Simulation summary

At the r²SCAN ΔSCF on r²SCAN+rVV10 geometries level, a surface Rh atom (bonded to 9 Rh, and to Cl and Ti of the adsorbate; 0.1 Å above the adsorbate-free surface's top heavy atom; one of 2 alike) beside the adsorbed product of the step TiCl4 → TiCl3* + Cl* on Rh(111) (clean surface) (θ = 1.01 nm⁻²) (remark: its lab check passed, but had no case like this; the product may have lower forms) shows a Rh 3d5/2 core-level binding energy (CLBE, Fermi-level reference, aligned to one measured peak) of 306.99 eV, a ΔBE(Rh 3d5/2) vs. the substrate peak of -0.23 eV, a Rh 3d5/2 initial-state shift vs. the substrate line of -0.32 eV and a Rh 3d5/2 core-level shift from the substrate line (final-state part only) of 0.09 eV.